Calculated properties

K4AgAu3Zr2S8 in No. 5 by PET-OMat-S (machine-learned potential) (remark: doubtful: the cell and its end members may not have kept one structure) => alloy formation enthalpy from the C222 parent compounds K2Ag2ZrS4 and K2Au2ZrS4 0.286 meV atom⁻¹
K4Ag3AuZr2S8 in C2 by HSE06 (remark: doubtful: it includes the strain energy of another functional's geometry) => alloy formation enthalpy from the C222 parent compounds K2Ag2ZrS4 and K2Au2ZrS4 -0.165 meV atom⁻¹